Simulation summary

When Nb2Ru (P-3m1) is calculated with r2SCAN, the ΔH<sub>f</sub> is -0.28 eV/atom.
We ran MACE-MPA-0 (machine-learned potential) on SrNiMnZn (R3m) and found that its ΔH<sub>f</sub> is -0.04 eV/atom.
We ran r2SCAN on BeCdSi<sub>2</sub>P<sub>4</sub> (I-4, tetragonal) and found that its ΔH<sub>f</sub> is -0.32 eV/atom.
When IrPtSi2 (Pmn21) is calculated with PBEsol, the ΔH<sub>f</sub> is -0.79 eV/atom.
When LaNi<sub>3</sub>Ag<sub>2</sub> (Cmmm, orthorhombic) is calculated with r2SCAN+rVV10, the ΔH<sub>f</sub> is -0.12 eV/atom.
When SrCuSbF (P4/nmm, tetragonal) is calculated with MS-PBEl, the ΔH<sub>f</sub> is -1.67 eV/atom.
We ran WC on Sr4PbS5 (I4/mmm) and found that its ΔH<sub>f</sub> is -2.02 eV/atom.
We ran LDA on MgMoCu2 (P4/mmm) and found that its ΔH<sub>f</sub> is 0.12 eV/atom.
We ran r2SCAN+SOC on Pb<sub>4</sub>S<sub>2</sub>SeTe (C2/m, monoclinic) (remark: doubtful: it includes the strain energy of another functional's geometry) and found that its ΔH<sub>f</sub> is -0.51 eV/atom.
When Zr<sub>4</sub>CN<sub>3</sub> (Cmmm, orthorhombic) is calculated with LDA (remark: doubtful: it includes the strain energy of another functional's geometry), the ΔH<sub>f</sub> is -1.90 eV/atom.
When In<sub>4</sub>Ga<sub>2</sub>P<sub>3</sub>As<sub>3</sub> (P3m1, trigonal) is calculated with PET-OMat-S (machine-learned potential), the ΔH<sub>f</sub> is -0.25 eV/atom.
When In2Au2Sn (P-3m1) is calculated with MACE-MPA-0 (machine-learned potential), the ΔH<sub>f</sub> is -0.17 eV/atom.
We ran r2SCAN on MgLaSn<sub>2</sub> (P4/mmm, tetragonal) and found that its ΔH<sub>f</sub> is -0.57 eV/atom.
When dinickel germanide (Pmmn, orthorhombic) is calculated with PET-OMat-S (machine-learned potential), the ΔH<sub>f</sub> is -0.27 eV/atom. In the lab, Ni2Ge (Pnma) shows a formation enthalpy of -0.3804 eV/atom.
When Ga<sub>2</sub>Ge<sub>2</sub>O<sub>7</sub> (C2/m, monoclinic) is calculated with WC (remark: doubtful: it includes the strain energy of another functional's geometry), the ΔH<sub>f</sub> is -1.71 eV/atom.
We ran PBEsol on RbKTl<sub>2</sub>Au<sub>4</sub>Te<sub>4</sub> (C2/m, monoclinic) and found that its ΔH<sub>f</sub> is -0.38 eV/atom.
We ran r2SCAN on ordered In<sub>0.4</sub>Ga<sub>0.6</sub>Sb (R3m, rhombohedral) and found that its ΔH<sub>f</sub> is -0.21 eV/atom.
When RbYO<sub>2</sub> (P6<sub>3</sub>/mmc, hexagonal) is calculated with PBEsol, the ΔH<sub>f</sub> is -2.78 eV/atom.
We ran PBEsol+D3 on Rb<sub>2</sub>CaCd<sub>2</sub>Te<sub>4</sub> (C2/m, monoclinic) (remark: doubtful: it includes the strain energy of another functional's geometry) and found that its ΔH<sub>f</sub> is -0.99 eV/atom.
We ran AM05 on BaSiClF5 (I4mm) and found that its ΔH<sub>f</sub> is -3.18 eV/atom.
When RhAlBr<sub>6</sub> (C2, monoclinic) is calculated with LDA (remark: doubtful: it includes the strain energy of another functional's geometry), the ΔH<sub>f</sub> is -1.12 eV/atom.
We ran MS-B86bl on HgMg<sub>2</sub>SSe<sub>2</sub> (P3m1, trigonal) and found that its ΔH<sub>f</sub> is -0.95 eV/atom.
When La<sub>4</sub>RuZn (Cmmm, orthorhombic) is calculated with HSE06 (remark: doubtful: it includes the strain energy of another functional's geometry), the ΔH<sub>f</sub> is -0.13 eV/atom.
When Mn₂HgCdTe₄ (No. 156) is calculated with PET-OMat-S (machine-learned potential) (remark: not the ground state), the ΔH<sub>f</sub> is -0.20 eV/atom.